crystal & symmetry & system & theory & remark & WF [eV] \\
\hline
Ni₂AgIn₂ & - & film with its surfaces parallel to the (0001) planes, thickness ≈ 10 Å, indices referred to the ordered cell, Al substituted for the outermost In & DFT (LDA) & - & 4.45 \\
HfTiNbSn (110) & P4mm & slab thickness = 12.3 Å & r²SCAN+SOC & - & 4.42 \\
EuAl₂Ge₂ (11-20) & P-3m1 & slab thickness = 8.4 Å & rVV10+U+SOC & - & 3.68 \\
Hf4C3 & R-3m & (11-20) surface, 8.2 Å film & r²SCAN+SOC & - & 3.33 \\
CaPtAl & Pbcm & (010) surface, 7.5 Å film & DFT (r2SCAN) & - & 3.23 \\
BaIrIn₂ (001) & Cmcm & slab thickness = 16.1 Å & hybrid DFT (HSE06) & - & 3.45 \\
RhPt₅ & - & film with its surfaces parallel to the (100) planes, t ≈ 10 Å, outermost Pt atoms replaced with Ni & optB88-vdW & - & 4.72 \\
LaIrRhAs₂ (100) & P4/nmm & slab thickness = 6.5 Å & hybrid DFT (HSE06) & - & 3.91 \\
Hf₂TiMoSi₂ (100) & P2₁/m & slab thickness = 13.8 Å & hybrid DFT (HSE06) & - & 3.08 \\
ZrCu₂In & - & film with its surfaces parallel to the (110) planes, t ≈ 9 Å, outermost Cu atoms replaced with Au & DFT-PBEsol & - & 4.86 \\
NbRu₃Ge₂ (110) & P4/mmm & slab thickness = 6.3 Å & r²SCAN+D3(BJ)+SOC & - & 4.54 \\
La3Fe2B2N3 & I4/mmm & (100) surface, 3.6 Å film & DFT-PBEsol & - & 2.49 \\
Ga₂SnBi₂ (101) & I4/mmm & slab thickness = 7.5 Å & PBEsol+D3 & - & 4.06 \\
LaAu & - & (001) film, about 9 Å thick, with Ag for the outermost Au & TASK & - & 2.30 \\
ordered GaTe₀.₅S₀.₅ & - & point defect Zn_Ga (next to 1 Ga and 3 Te) in a sheet, 1/18 substitution & MS-PBEl & doubtful & 4.88 \\
Zr₂Ni₂Sn (100) & P4₂/mnm & slab thickness = 10.5 Å & HSEsol & - & 3.59 \\
Mg8Pd2Sn3 & Cmmm & (100) surface, 4.3 Å film & r²SCAN+rVV10 & - & 3.60 \\
Co₃Ni (100) & Pmmn & slab thickness = 7.9 Å & mBEEF & - & 4.75 \\
HfZr5Ru4 & P4/mmm & (110) surface, 9.1 Å film & optB88-vdW & - & 4.36 \\
ordered Mg₀.₅Zn₀.₅La (110) & Fm-3m & slab thickness = 5.4 Å & r²SCAN+D3(BJ)-ATM & - & 3.08 \\
ZrPd₂Si₂ (010) & Cmc2₁ & slab thickness = 16.8 Å & GAM & - & 4.20 \\
Pd₆Sb₂P (10-10) & P-62m & slab thickness = 6.0 Å & SCAN+rVV10 & doubtful: the k-mesh, or the interpolation on it, may be too coarse & 4.68 \\
YNi₄P₂ (001) & P4₂/mnm & slab thickness = 8.9 Å & DFT (r2SCAN) & - & 4.12 \\
Hf₃SiN (110) & Cmcm & slab thickness = 9.6 Å & optB88-vdW & - & 3.85 \\